BaTiO3 (perovskite, 8 f.u.) with Nd-for-Ba substitution (×2) and Ba vacancy (×1), most stable of the configurations tested, unstressed P4mm structure / r2SCAN+rVV10 (remark: not checked against measurements) / avg. bond distance for Ba: 2.803 Å / minimum first-shell bond length R_min of Ba: 2.720 Å / effective number of neighbours coordinating barium: 11.8 / max. Ba displacement from ideal site: 0.09 Å / avg. bond distance for Nd: 2.632 Å / minimum first-shell bond length R_min of Nd: 2.531 Å